Simulation summary

Task: estimate the Boltzmann equation in PET-MAD, on a structure that the potential relaxed and DFT didn't result for tetragonal ZnSnN₂ (zinc tin nitride) in I4̄2d (temperature: 300).
Answer: mean lattice thermal conductivity at 300 K by the Boltzmann equation in a learned potential 47.04 W/(m K), lattice thermal conductivity in its best direction at 300 K by the Boltzmann equation in a learned potential 49.43 W/(m K), lattice thermal conductivity in its worst direction at 300 K by the Boltzmann equation in a learned potential 45.84 W/(m K), ratio of the best direction's lattice thermal conductivity to the worst's at 300 K by the Boltzmann equation in a learned potential 1.08, mean lattice thermal conductivity with one isotope of each element at 300 K by the Boltzmann equation in a learned potential 54.36 W/(m K) and mean width of the phonons, as a share of their frequency, at 300 K by the Boltzmann equation in a learned potential 0.42 %

Task: estimate the r2SCAN result for monoclinic FeO₁₆SbTi₆ in C2/m.
Answer: net magnetic moment 0.00 μB/atom